DFT results

| formula | symmetry | functional | result |
|---|---|---|---|
| TcPt₃ | I4/mmm, #139 | r²SCAN | sizes of spin moments (with spin-orbit coupling, Tc) 1.09 μB |
| Cs₆US₆ | R-3, #148 | r²SCAN+rVV10 | distance to the next valence band 0.00 eV |